Simulation summary

According to r²SCAN+U, Pu2BaRb2O7 (I4/mmm) has a first-neighbor distance r(Pu–O) of 1.97 Å, a first-neighbor distance r(Rb–O) of 2.85 Å and a first-neighbor distance r(Ba–O) of 2.94 Å.

According to DFT-r2SCAN, CrWV2 (F-43m) has a first-neighbor distance r(V–Cr) of 2.59 Å, a first-neighbor distance r(V–V) of 2.59 Å and a first-neighbor distance r(V–W) of 2.59 Å.

According to DFT-r2SCAN, AlInAg2 (C2/m) has a first-neighbor distance r(Ag–Al) of 2.73 Å and a first-neighbor distance r(Ag–In) of 2.94 Å.

At the DFT-r2SCAN level, IrRhInO6 (P-31c) shows a first-neighbor distance r(Ir–O) of 1.95 Å, a first-neighbor distance r(Rh–O) of 1.99 Å and a first-neighbor distance r(In–O) of 2.18 Å.